Calculated properties

formula  case  method  remark  result
β-Si3N4(0001) with 6.0 OH and 6.0 NH per nm²  surface N atom (bonded to 2 H and 2 Si; donating 2 H bonds to O; 1.3 Å below the adsorbate-free surface's top heavy atom) beside intact adsorbed Si2Cl6, coverage 0.67 per nm²  PBEsol ΔSCF on r2SCAN+rVV10 geometries  its lab check passed, but had no case like this; the surface is metastable, as it has a lower form; partly dissociated, with a bond stretched by over 18%; a bond of the surface opens  N 1s binding energy (referenced to the vacuum level of the adsorbate-free surface, calibrated to one measured line) 405.73 eV; XPS chemical shift of N 1s from the substrate component 2.81 eV
NH-terminated TiN(111) (1 ML of NH on the sites of the next N layer)  surface N atom (bonded to 3 Ti, and to Ti of the adsorbate; 0.1 Å above the adsorbate-free surface's top heavy atom) beside the adsorbed product of the step N-H* + TiF4 → N-TiF3* + HF, areal coverage of 1.08 per square nanometer  RPBE ΔSCF on r2SCAN+rVV10 geometries  its lab check passed, but had no case like this; an idealized termination; the product may have lower forms  N 1s core-level binding energy relative to EF (calibrated against one experimental peak) 396.47 eV; XPS chemical shift of N 1s from the substrate component -0.75 eV